Within r2SCAN, CaFeSn$_3$ (I4mm) is found to have a Ca atomic magnetic moment μ(Ca) of -0.06 μB and a Fe atomic magnetic moment μ(Fe) of 2.21 μB.
Ba$_2$Pt$_3$Ga$_5$ (Ibam) was studied in r2SCAN, where its electronic density of states at the Fermi level N(E$_F$) equals 0.40 per eV per atom.